Calculated properties

CuAu-I GaAlAs₂ by DFT (r2SCAN) => volume 23 Å³/atom
La3Ru2Ga7 (Cmmm) by DFT (r2SCAN) => electrons per atom (filled shells, Ga 4s) 1.1, band centre from the Fermi level (filled shells, Ga 4s) -6.52 eV, electrons per atom (filled shells, Ga 4p) 1.8, band centre from the Fermi level (filled shells, Ga 4p) -2.75 eV
La₂ScRh₃Ge₄ (P4̄m2, No. 115) by DFT (r2SCAN) => shear modulus 38.9 GPa, Young's modulus 105 GPa, Poisson ratio 0.35, density 7.75 g/cm³, hydrostatic bulk modulus 118 GPa, universal anisotropy index 0.34
Sc₆RuZn₅ (Cmmm, No. 65) by DFT (r2SCAN) => states at the Fermi level 0.65 per eV per atom
Ti₂Mn₂CoIrGe₂ (P4̄m2, No. 115) by DFT (r2SCAN) => bulk modulus 230 GPa
Th5AsS4 (Immm) by DFT (r2SCAN) => colour CIELAB (L*) 83, colour CIELAB (a*) -3, colour CIELAB (b*) 42, colour CIELAB (C*) 42
Y₃MnIn₃Ge₂ (P6̄2m, No. 189) by DFT (r2SCAN) => net moment 0.0 μB/atom
CsTlF₃ (Fm3̄m, No. 225) by DFT (r2SCAN) => electron density of states mass 1.8 m_e, effective density of conduction states at 300 K 6e+19 per cm³, distance to the next conduction band 3.27 eV, hole mass 1.0 m_e, hole density of states mass 3.7 m_e, effective density of valence states at 300 K 1.8e+20 per cm³
Cs₂MoI₅Br (I4mm, No. 107) by r²SCAN+U+rVV10 => electrons per atom (filled shells, Cs 5p) 6.0, band centre from the Fermi level (filled shells, Cs 5p) -7.43 eV, electrons per atom (filled shells, Mo 4d) 4.8, band centre from the Fermi level (filled shells, Mo 4d) -2.70 eV, electrons per atom (filled shells, I 5p) 5.4, band centre from the Fermi level (filled shells, I 5p) -1.62 eV
AgNiRuF₆ (P3̄1c, No. 163) by r²SCAN+U => other spins edge below the valence band top 0.30 eV, other spins edge above the conduction band bottom 1.38 eV
Zr3Cu2Zn (P4/mmm) by DFT (r2SCAN) => shear modulus 36.0 GPa, Young's modulus 98.0 GPa, Poisson ratio 0.36, density 7.30 g/cm³, hydrostatic bulk modulus 117 GPa, universal anisotropy index 0.93
Cs₂KHTe (P4/mmm, No. 123) by r²SCAN+rVV10 => electron density of states mass 0.46 m_e, effective density of conduction states at 300 K 7.8e+18 per cm³, distance to the next conduction band 1.21 eV, hole mass 0.84 m_e, hole density of states mass 0.93 m_e, effective density of valence states at 300 K 2.3e+19 per cm³
Na₃NpF₈ (I4/mmm, No. 139) by r²SCAN+U => electrons per atom (filled shells, Np 6d) 1.3, band centre from the valence band top (filled shells, Np 6d) -3.74 eV, electrons per atom (filled shells, Np 5f) 3.3, band centre from the valence band top (filled shells, Np 5f) -1.39 eV, electrons per atom (filled shells, F 2p) 5.5, band centre from the valence band top (filled shells, F 2p) -2.43 eV
BaCaMg2Ag4 (R-3m) by DFT (r2SCAN) => energy of formation -0.2 eV/atom
AgBi₂SnSe₄ (P2/m, No. 10) by r²SCAN+rVV10 => resistivity times mean free path along worst axis 37.5 ×10⁻¹⁶ Ω m²
KIn₂CrCl₆ (P2₁/c, No. 14) by r²SCAN+U+rVV10 => net moment 0.3 μB/atom
Ta₃Mo₂Pt (P4/mmm, No. 123) by DFT (r2SCAN) => unscreened plasma energy of free electrons 4.65 eV, least unscreened plasma energy over polarisations 4.59 eV, lowest plasmon 15.08 eV, sunlight absorbed by an opaque piece 38 %, daylight through a 10 nm film 12 %, width of hyperbolic range 0.00 eV
Pd₆Au₅In (Cmmm, No. 65) by DFT (r2SCAN) => nearest neighbours (Pd–In) 2.77 Å, nearest neighbours (Pd–Au) 2.78 Å
LaAu₅Si₂ (Immm, No. 71) by DFT (r2SCAN) => density 12.6 g/cm³
NaCeCl₄ (P1̄, No. 2) by r²SCAN+U => field gradient Vzz (Na) -0.192 ×10²¹ V/m², field gradient's asymmetry (Na) 0.80, quadrupole coupling size (Na) 0.482 MHz, highest NQR line (Na) 0.266 MHz
RuV₅Te₁₂ (C2/m, No. 12) by r²SCAN+rVV10 => energy of formation -0.4 eV/atom
AgZnAl (P3m1, No. 156) by DFT (r2SCAN) => shear modulus 34.3 GPa, Young's modulus 92.2 GPa, Poisson ratio 0.34, density 7.02 g/cm³, hydrostatic bulk modulus 98.4 GPa, universal anisotropy index 0.75
Ca₂PdSi (P2₁/m, No. 11) by DFT (r2SCAN) => elastic constant (C11) 88.9 GPa, elastic constant (C12) 42.1 GPa, elastic constant (C13) 31.9 GPa, elastic constant (C22) 95.3 GPa, elastic constant (C23) 24.6 GPa, elastic constant (C33) 76.1 GPa
CaLa5Se6 (C2/m) by r²SCAN+rVV10 => interband ε2 (0.5 eV) 36, interband ε2 (0.75 eV) 8.3, interband ε2 (1 eV) 3.6, interband ε2 (1.25 eV) 2.2, interband ε2 (1.5 eV) 2.0, interband ε2 (2 eV) 2.5
RbPbCoCl₅ (C2/c, No. 15) by hybrid DFT (HSE06) => computed band gap 4.0 eV
Ti2Ni-type Hf₂Rh by DFT (r2SCAN) => permittivity at 633 nm (ε1) 2.7, permittivity at 633 nm (ε2) 19
Sc₂Mg₃Ga₃ (Pm, No. 6) by DFT (r2SCAN) => width of hyperbolic range 0.00 eV, mean interband ε2 from 800 to 2500 nm 37
VPtGa (P2₁/m, No. 11) by DFT (r2SCAN) => elastic constant (C44) 93.3 GPa, elastic constant (C55) 63.4 GPa, elastic constant (C66) 104 GPa, elastic constant (C15) -20.7 GPa, elastic constant (C25) 4.5 GPa, elastic constant (C35) -39.0 GPa
Cu6NbVSe8 (P-42m) by DFT (r2SCAN) => distance to the next valence band 0.00 eV
TaFeRhIr (I-4m2) by DFT (r2SCAN) => nearest neighbours (Fe–Rh) 2.70 Å, nearest neighbours (Ta–Ir) 2.70 Å, nearest neighbours (Ta–Rh) 2.70 Å
KGd₂NbO₆ (C2/m, No. 12) by DFT (r2SCAN) => computed band gap 4.1 eV
Ca2Pt3O8 (R-3m) by r²SCAN shifted to the HSE06 gap => refractive index at long wavelengths 2.22, electronic permittivity 4.92, refractive index at 589 nm 2.30, birefringence at long wavelengths 0.220, birefringence at 589 nm 0.246, Abbe number 20